Simulation summary

According to r²SCAN, the 12 non-hydroxyl O atoms (those within 4 Å of the defect) at interstitial H (charge -1; as a hydroxyl; nearest metals In at 2.5 Å, Ga at 2.5 Å, Ga at 2.6 Å, Zn at 2.6 Å and In at 3.1 Å) in amorphous InGaZnO4 with a low mass density of 5.53 g cm⁻³ (remark: not checked against measurements; a learned potential made the glass; metals trap two of the electrons, and in HSE06 such forms are almost never as stable as charge +1; includes a lasting rearrangement of the glass; without the cell's charged background, about 0.2 eV higher per unit of positive charge) has an average initial-state O 1s BE shift vs. the same atoms in the defect-free cell of 0.06 eV.